DFT results

PBEsol run on Si: silicon with 1 C, 2 O and 1 H added, and 1 Si removed, structure e5a2b8 finished: energy from the start = 0.35 eV